Q: What does r2SCAN give for Mg$_2$SeS (space group P3m1) (remark: signs depend on the cell's orientation)?
A: The piezoelectric strain coefficient (d15) is 9.7 pC/N, the piezoelectric strain coefficient (d22) is -1.4 pC/N, the piezoelectric strain coefficient (d31) is 5.1 pC/N and the piezoelectric strain coefficient (d33) is -11.4 pC/N.